| formula | system | theory | remark | result |
|---|---|---|---|---|
| CH₃CHCH₂ on Si-terminated NiSi₂(111) | - | optB88-vdW//rev-vdW-DF2 | the same calculation in rev-vdW-DF2 missed its lab check | adsorption energy (negative if bound) -1.10 eV; formation energy (against CH4(g) and H2(g)) 1.70 eV |
| Cu₂O(100) with 5.6 bridging OH/nm² (model of native copper oxide) | reaction RuCpEt(CO)2 → Ru(C5H5)Et(CO)* + CO (RuCpEt(CO)2 = dicarbonyl(cyclopentadienyl)(ethyl)ruthenium), surface cell area 1.43 nm² | rev-vdW-DF2//r2SCAN+rVV10 | not checked against measurements | reaction energy (from the separated reactants to the adsorbed products) 0.74 eV; reaction energy (from the separated reactants to the separated products) 1.11 eV; desorption energy of the gaseous product 0.37 eV |
| non-crystalline Al₂O₃ with 7.2 surface OH groups per square nanometer | reaction [C4H12NSi]* + Ru(tmm)(CO)3 → [C4H12NSi]Ru(tmm)(CO)2* + CO (Ru(tmm)(CO)3 = tricarbonyl(trimethylenemethane)ruthenium) at a full inhibitor layer of bis(dimethylamino)dimethylsilane (bound by SiMe2(NMe2)2 + H* → SiC4H12N* + C2H7N; 1.8 per nm²), less one molecule per cell,, surface cell area 1.11 nm² | optB88-vdW//r2SCAN+rVV10 | not checked against measurements; one patch of a glass that a learned potential made; the slab has a lower form | reaction energy (from the separated reactants to the adsorbed products) 0.32 eV; reaction energy (from the separated reactants to the separated products) 0.59 eV |
| bare a-InGaZnO₄ | C atom (bonded to H, 2 C and Pt; one of 3 alike) of intact adsorbed Pt(MeCp)Me3, 0.86 nm⁻² coverage | PBEsol ΔSCF on r2SCAN+rVV10 geometries | not checked against measurements; one small patch, and a learned potential made the glass | core-level C 1s binding-energy shift (relative to C bonded to H, 2 C and Pt in gaseous Pt(MeCp)Me3, 1.42, 1.43 and 2.33 Å from its heavy neighbours) 0.61 eV |
| bilayer of a-HfO₂ on top of a-Al₂O₃ | Al atom (bonded to 4 O at 1.77 to 1.86 Å; 0.9 Å into the amorphous Al2O3 from the interface) in a stack | HSE06 | one small model of the interface | intrinsic-atomic-orbital (IAO) charge of Al (ground state) 1.29 e |
| CH₃CCHCCH₂(a) → CH₂CCHCCH₂(a) + H(a) on NiSi(111)-Ni/Si | - | harmonic transition-state theory on optB88-vdW//rev-vdW-DF2 | the same calculation in rev-vdW-DF2 missed its lab check on barriers | log10 of the forward rate constant in s⁻¹ (200 °C) 2.7; log10 of the forward rate constant in s⁻¹ (300 °C) 4.4; log10 of the forward rate constant in s⁻¹ (400 °C) 5.7; log10 of the backward rate constant in s⁻¹ (300 °C, per site at unit coverages) 3.6 |
| the reaction H2* + Br* → HBr* + H* on Si-terminated TaSi2(10-12) | - | r2SCAN+rVV10//rev-vdW-DF2 | not checked against measurements | reaction energy (each species adsorbed separately) 0.90 eV |
| CH₃CHNCH₃ on the Sc/Si-terminated ScSi(010) surface (c < a < b setting) | - | RPBE//rev-vdW-DF2 | the same calculation in rev-vdW-DF2 missed its lab check on binding energies; the program warned about an electronic state | harmonic free energy of adsorption at 10 Pa (200 °C) 0.58 eV; harmonic free energy of adsorption at 10 Pa (300 °C) 0.85 eV; harmonic free energy of adsorption at 10 Pa (400 °C) 1.11 eV |